Calculated properties

At the rev-vdW-DF2 level, Hf(OtBu)4 adsorbed on TiN(111), with a full layer of O in the places of the next N, and H on one O in three (coverage 0.62 per nm², intact) (remark: an idealized termination; at best metastable, as a reacted form is lower in r2SCAN+rVV10) shows a shortest Hf_ads–O_surf bond distance of 2.36 Å.
According to r2SCAN+rVV10, HfBr4 adsorbed on α-cristobalite SiO2(101) with 2.4 OSiMe3 and 2.4 OH per nm² (coverage 0.61 per nm², intact) (remark: distant slab atoms move, so it may depend on the cell's size; one of several forms of this termination) has a shortest Hf_ads–O_surf bond distance of 2.29 Å, a d_min(H···Br) for O-H···Br hydrogen bonds donated by the surface of 2.46 Å and a maximum change in Br–Hf bond length upon adsorption of 0.102 Å.
According to r2SCAN+rVV10, Hf(NEtMe)4 adsorbed on Si(100)-(2×1), with one OH and one H on each dimer, and every OH on the same side of the row (coverage 0.42 per nm², intact) (remark: at best metastable, as a reacted form is lower in r2SCAN+rVV10) has a shortest Hf_ads–O_surf bond distance of 2.55 Å, a shortest Hf_ads–H_surf bond distance of 2.35 Å, a d_min(H···N) for O-H···N hydrogen bonds donated by the surface of 1.65 Å, a maximum change in Hf–N bond length upon adsorption of 0.077 Å and a maximum change in C–N bond length upon adsorption of 0.016 Å.
According to r2SCAN+rVV10, Hf(NEt2)4 adsorbed on amorphous Al2O3 with 7.2 OH per nm² (coverage 0.45 per nm², intact) (remark: one small patch, and a learned potential made the glass; the surface is metastable, as it has a lower form; at best metastable, as a reacted form is lower in r2SCAN+rVV10) has a shortest Hf_ads–O_surf bond distance of 2.31 Å, a d_min(H···N) for O-H···N hydrogen bonds donated by the surface of 1.89 Å and a maximum change in Hf–N bond length upon adsorption of 0.106 Å.